Calculated properties

Formula & Space group & System & Method & Remark & Result \\
\hline
barium metatantalate & P4/mmm & neutral O vacancy (6-fold site), 36 atoms per supercell, pure elements as reference & r2SCAN meta-GGA & - & energy of formation 6.19 eV \\
La6IrO12 & R-3 & neutral native La interstitial, 38-atom supercell & r2SCAN meta-GGA & - & total spin moment m_s of the cell 3 μ_B \\
Ni10Si2SeS3 & Amm2 & - & rev-vdW-DF2 & - & volume 13.4 Å3/atom \\
BaMn2Bi2 & I4/mmm & Se atom occupying a Bi lattice site, 1/10 substitution & DFT (PBEsol) & not the ground state; doubtful: it relaxed to a cell whose proportions differ from the given one's by over 8% & N(E) within ~0.4 eV of E_F 0.830 states/eV per atom; near-E_F spin polarization -37.50 %; total spin moment m_s of the cell 38.14 μ_B; largest atomic spin magnetic moment 3.770 μ_B \\
Cu2ZnSnS3Se & P1 & Te substituting for S (site 2 of 3), 1 in 12 & r2SCAN meta-GGA & - & unit cell dimension a 5.529 angstrom; unit cell dimension b 5.531 angstrom; lattice parameter c 6.767 angstrom; average of the 4 shortest interatomic distances from the doping site 2.601 angstrom; relative change in mean atomic volume 2.486 % \\
Fe3PtNi4 & R-3m & neutral Fe vacancy, 32-atom supercell & r2SCAN meta-GGA & - & mean radial shift ⟨Δr⟩ of the defect's first neighbours (negative if inward) -0.044 angstrom; maximum atomic displacement in the host lattice 0.119 angstrom \\
Ir4Zn3Si & I4/mmm & neutral Ir-on-Zn antisite (14-fold site), 32-atom cell, from the pure elements & DFT-LDA & doubtful: it includes the strain energy of another functional's geometry & energy of formation 1.68 eV \\
Zr4Cu6AlGa & Fmm2 & - & r2SCAN meta-GGA & - & density 7.405 g cm⁻³; mean distance to the closest neighbouring atom 2.612 angstrom; average nearest-neighbor distance around Ga (CN = 3) 2.506 angstrom; average nearest-neighbor distance around Al (CN = 3) 2.495 angstrom \\
Sc3Cu4Sn2 & P31m & - & r2SCAN+SOC & - & N(E) within ~0.4 eV of E_F 0.546 states/eV per atom \\
Be2Zn3SSe4 & I-4m2 & (100) surface, 3.8 Å film & r2SCAN meta-GGA & - & computed energy gap 3.11 eV \\
Sc2VAsO8 & I-4m2 & - & r2SCAN meta-GGA & - & direction-averaged hole mass m_h (harmonic mean) 3.554 m₀; Hill shear modulus 65.56 GPa; Young's modulus (Voigt–Reuss–Hill average) 173.4 GPa; C11 276.2 GPa; C12 69.75 GPa; C13 113.3 GPa \\
TaNb2Mo3 & Pmma & neutral antisite Nb on the Ta sublattice, 24-atom supercell & optB88-vdW & - & N(E) within ~0.4 eV of E_F 0.727 states/eV per atom \\
Nb3Mo3CuAl & R3 & Pt atom occupying a Cu lattice site, 1/4 substitution & r2SCAN meta-GGA & - & unit cell dimension a 7.133 angstrom; lattice parameter c 8.706 angstrom; average of the 12 shortest interatomic distances from the doping site 2.843 angstrom; relative change in mean atomic volume 0.537 % \\
Ru2NiAl3 & P4/mmm & (110) surface, film 8.4 angstroms in thickness & r2SCAN+rVV10 & - & N(E) within ~0.2 eV of E_F 0.699 states/eV per atom \\
LaCr2Si2C & P4/mmm & neutral antisite Si on the Cr sublattice, 24-atom supercell & HSE06 hybrid DFT & - & near-E_F spin polarization 17.72 %; total spin moment m_s of the cell 13.04 μ_B; largest atomic spin magnetic moment 2.063 μ_B \\
disodium peroxide & Cmce & (110) surface, film 4.3 angstroms in thickness & DFT (PBEsol) & - & γ_surf 0.54 J m⁻² \\